Calculated properties

Formula & Space group & System & Functional & Mean isomer shift δ with respect to CaSnO3 or SnO2 [mm/s] \\
\hline
La2CoSn4 & No. 38 & 119Sn Mössbauer effect & r²SCAN & 2.02 \\
ZnSn3Sb4 & No. 160 & 119Sn Mössbauer effect & r²SCAN+rVV10 & 2.35 \\
La4Sn5Si2 & P2/m & 119Sn Mössbauer spectrum & r²SCAN & 2.20 \\
NiRhSn2 & No. 26 & 119Sn Mössbauer effect & r²SCAN & 1.79 \\
La3CoSn3 & C2/m & 119Sn Mössbauer spectrum & r²SCAN & 1.90 \\
La3GaSn2 & No. 62 & 119Sn Mössbauer effect & r²SCAN & 1.90 \\
Sc10Sn4N3 & I4/mmm & 119Sn Mössbauer spectrum & r²SCAN & 1.67 \\
LiCaSn & P-6m2 & 119Sn Mössbauer spectrum & r²SCAN & 1.91 \\
Sr2Pd4PtSn3 & No. 115 & 119Sn Mössbauer effect & r²SCAN & 1.86 \\
AgSn3Te4 & No. 13 & 119Sn Mössbauer effect & r²SCAN+rVV10 & 3.20 \\
NH4K5Zn4Sn5S17 & No. 119 & 119Sn Mössbauer effect & r²SCAN+rVV10 & 1.29 \\
ScCo2Sn2 & No. 59 & 119Sn Mössbauer effect & r²SCAN & 1.63 \\
Sr3Au4Sn7 & No. 12 & 119Sn Mössbauer effect & r²SCAN & 2.31 \\
Co5Sn7 & No. 107 & 119Sn Mössbauer effect & r²SCAN & 1.85 \\
Sr2RhIr3Sn4 & P-4m2 & 119Sn Mössbauer spectrum & r²SCAN & 1.62 \\
Fe3CrSn2(PO4)6 & No. 146 & 119Sn Mössbauer effect & r²SCAN & 2.38 \\
LaZnSn & No. 187 & 119Sn Mössbauer effect & r²SCAN & 1.73 \\
Sn2I3Br & P-3m1 & 119Sn Mössbauer spectrum & r²SCAN+rVV10 & 4.11 \\
Ba3Pt2Sn3 & No. 63 & 119Sn Mössbauer effect & r²SCAN & 1.96 \\
LaNbPt2Sn2 & Pmn21 & 119Sn Mössbauer spectrum & r²SCAN & 1.68 \\
Mg2NiIr3Sn4 & No. 115 & 119Sn Mössbauer effect & r²SCAN & 1.52 \\
Sr3Zn4Sn4 & Immm & 119Sn Mössbauer spectrum & r²SCAN & 2.04 \\
Sr3InGaSn2 & No. 44 & 119Sn Mössbauer effect & r²SCAN & 1.90 \\
FePt2Sn4 & No. 166 & 119Sn Mössbauer effect & r²SCAN & 1.91 \\